Calculated properties

| compound | space group | system | functional | result |
|---|---|---|---|---|
| TlSmTe2 | R-3m | - | r²SCAN+rVV10 | field gradient Vzz (Tl) -2.62 ×10²¹ V/m²; field gradient's asymmetry (Tl) 0.00; field gradient Vzz (Te) 3.24 ×10²¹ V/m²; field gradient's asymmetry (Te) 0.00 |
| Ni2RuSe4 | P-1 | 99Ru Mössbauer spectrum | r2SCAN | isomer shift against Ru metal (Ru) -0.57 mm/s; quadrupole coupling (Ru) 0.46 mm/s; field gradient Vzz (Ru) 5.95 ×10²¹ V/m²; field gradient's asymmetry (Ru) 0.94 |
| Sr4Mg6F19 | I23 | - | r2SCAN | unscreened plasma energy of free electrons 2.06 eV; lowest plasmon 1.38 eV; interband onset 10.32 eV; width of clear window above plasmon 8.94 eV; sunlight absorbed by an opaque piece 77 %; daylight through a 10 nm film 97 % |
| Au₄Lu | I4/m, tetragonal | - | r2SCAN | permittivity at 633 nm (ε1) -5.7; permittivity at 633 nm (ε2) 25 |
| MnIn2F6 | P-1 | - | r²SCAN+U | elastic constant (C44) 21.4 GPa; elastic constant (C55) 32.8 GPa; elastic constant (C66) 41.6 GPa; elastic constant (C14) -0.5 GPa; elastic constant (C15) -5.9 GPa; elastic constant (C16) -2.7 GPa |
| Ag₂CdSnTe₄ | I4̄2m, tetragonal | - | HSE06 | computed band gap 0.59 eV |
| Nb₄VW₃ | Pmmm, orthorhombic | - | r2SCAN | field gradient Vzz (V) -0.43 ×10²¹ V/m²; field gradient's asymmetry (V) 0.08; quadrupole coupling size (V) 0.539 MHz; highest NQR line (V) 0.115 MHz |
| Ca3Rh2In3 | P-62m | - | r2SCAN | field gradient Vzz (Ca) 2.51 ×10²¹ V/m²; field gradient's asymmetry (Ca) 0.38; quadrupole coupling size (Ca) 2.47 MHz; highest NQR line (Ca) 0.522 MHz; field gradient Vzz (Rh) 4.22 ×10²¹ V/m²; field gradient's asymmetry (Rh) 0.00 |